Calculated properties

compound	theory	remark	barrier height from the adsorbed reactant to the transition state [eV]
elementary step CF2* + * → CF* + F* on Rh(100)	rev-vdW-DF2	this method missed its lab check	0.31